RPBE//r2SCAN+rVV10 predicts that the reaction As(CH3)3(g) → As(CH3)2* + CH3* (dissociative adsorption; As(CH3)2 goes to the P atom and CH3 to the In atom) at two bonded surface atoms (bare In and bare P) on clean InP(110) (1.47 nm² cell) (remark: r2SCAN+rVV10 missed its lab check on barriers; a higher saddle may lie on the way; a lower path may exist) has a ΔE‡ relative to the adsorbed reactants of 2.51 eV, a transition-state energy relative to the separated reactants of 2.25 eV and a barrier ΔE‡ to the back reaction of 2.26 eV. transition-state theory with Eckart tunneling on ωB97M-V//ωB97X-D3(BJ) predicts that the gas-phase silylation Ti(CH3)Cl3 + SiHCl3 → Ti(SiCl3)Cl3 + CH4 (remark: not checked against measurements) has a log10 of the high-pressure-limit rate constant (cm³ molecule⁻¹ s⁻¹) at 100 °C of -33.2, a log10 of the high-pressure-limit rate constant (cm³ molecule⁻¹ s⁻¹) at 200 °C of -29.5, a log10 of the high-pressure-limit rate constant (cm³ molecule⁻¹ s⁻¹) at 300 °C of -27.1 and a log10 of the high-pressure-limit rate constant (cm³ molecule⁻¹ s⁻¹) at 400 °C of -25.3. PBEsol gives a Si adatom on Nb(100) (remark: not checked against measurements) an adsorption energy relative to the free atom (negative = bound) of -6.992 eV. r2SCAN+rVV10 predicts that single Hf atom on free-standing monolayer 1H-MoSe2 with one Se of the top layer substituted by O (in its most strongly bound position) (remark: at its deepest site the atom has taken the place of one Mo, which it pushed off; a lower state that displaces an atom of the sheet isn't counted) has a height above the mid-plane of the sheet of -0.54 Å, a Q_B(Hf) of 1.80 e, a site-projected moment of Hf (Hirshfeld scheme) of 0.00 μ_B, a total magnetisation of 0.0 μ_B, a minimum Hf–O distance of 2.25 Å and a minimum Hf–Se distance of 2.54 Å. ωB97M-V//ωB97X-D3(BJ) gives gaseous RhCp(vtms) (name: (cyclopentadienyl)(vinyltrimethylsilane)rhodium) (remark: not checked against measurements) a first vertical ionization energy of 6.59 eV, an adiabatic ionization energy (AIE) of 6.27 eV, an adiabatic electron affinity (AEA) for forming the rearranged anion of 1.05 eV and a vertical detachment energy (VDE) of the structurally rearranged anion of 1.74 eV. HSE06 on r2SCAN geometries gives an O atom (bonded to 3 Ga; to 1 In and 3 Ga without the defect; 2.50 Å from the defect) at an O vacancy holding one H (charge -1; as H on metal; the missing O was bonded to 3 Ga; nearest metals Ga at 1.9 Å, Ga at 2.1 Å, Ga at 2.4 Å, Ga at 2.7 Å and Ga at 3.4 Å) in amorphous indium-gallium oxide (1:2 In:Ga) (remark: such values missed their lab check; a learned potential made the glass; it may ionize in a larger cell; metals trap two of the electrons, and in HSE06 such forms are almost never as stable as charge +1) a ¹⁷O quadrupole coupling constant (C_Q) of -4.10 MHz. LAK on r2SCAN geometries predicts that an In atom (neighbours O at 2.06, 2.14, 2.17, 2.25, 2.27 and 2.37 Å; nearest metal Zn at 2.96 Å; 5.86 Å from the defect) at an O vacancy holding one H (charge 0; as H on metal; the missing O was bonded to 3 Ga; nearest metals Ga at 1.7 Å, Ga at 1.9 Å, Ga at 2.2 Å, Ga at 3.0 Å and Zn at 3.4 Å) in a-InGaZnO4 model prepared by cooling at 3 K/ps (remark: not checked against measurements; a learned potential made the glass; the isotropic part lacks core polarization; this form is never the stable one in HSE06) has an A_iso(¹¹⁵In) of 36.8 MHz, a ¹¹⁵In hyperfine coupling tensor principal component (smallest in magnitude) of 33.4 MHz, a ¹¹⁵In hyperfine coupling tensor principal component (intermediate in magnitude) of 33.8 MHz and a largest-magnitude principal value of the ¹¹⁵In hyperfine tensor of 43.1 MHz. r2SCAN on HSE06 geometries predicts that Pt on Si's site in 4H-SiC (P63mc) (4H polytype, charge -2, spin 1, on the hexagonal site of Si, about C3v symmetry, nucleus: Pt with 4 C at 2.09 to 2.13 Å, part of the defect and with the most spin) (remark: transition-metal guests' couplings missed their lab check; the ground state is unsure; much of the isotropic part may be the PAW potential's error; the orbital term is left out, and may be large; in a test radical the isotropic part was over 25% off the all-electron value) has an isotropic ¹⁹⁵Pt hyperfine coupling constant A_iso of -354 MHz. PBEsol on HSE06 geometries predicts that Ga on Si's site next to Se on Si's site in diamond cubic Si (Fd-3m) (charge 0, spin 1/2, about C3v symmetry, nucleus: Si with 4 Si at 2.36 Å, 5.84 Å from the atom with the most spin, mean of 3 alike) (remark: probably depends on the cell's size) has a ∫(ρ↑ − ρ↓) dV over the atom's Voronoi cell of 0.005 electrons. DD-RSH-CAM predicts that F on Te's site in zinc-blende CdTe (F-43m) has a shortest F–Cd bond length, q = +1 of 2.20 Å, a displacement of F from the lattice site in charge state +1 of 0.87 Å, a shortest F–Cd bond length, q = -1 of 2.18 Å and a displacement of F from the lattice site in charge state -1 of 1.24 Å. rev-vdW-DF2 gives the TS for Cl penetration into the Al/Rh-terminated RhAl(110) surface (1.3 Cl/nm², most stable surface site ↔ most stable subsurface site at 2.15–4.3 Å depth) (remark: the saddle leads to a state with a displaced host atom) a perpendicular height of chlorine measured from the outermost atoms of the clean surface of -2.80 Å and a Bader effective charge of Cl of -0.96 e. r2SCAN+rVV10 predicts that the reaction Al-O + HBr → Al-Br + H-O of one molecule with one Al-O bond in vitreous Al2SiO5 (a single bond of length 2.09 Å selected for low TS energy, target Al bound to 5 O, departing O bound to 1 Si plus 2 Al at 92° and 132° from the bond) (remark: a learned potential made the glass) has a ZPE(pre-reaction complex) − ZPE(free molecule) − ZPE(empty glass) of 0.05 eV, a ZPE of the transition state minus that of the free gas and the empty glass of 0.01 eV and a zero-point contribution to the energy of reaction (referenced to the isolated molecule and pristine glass) of 0.16 eV.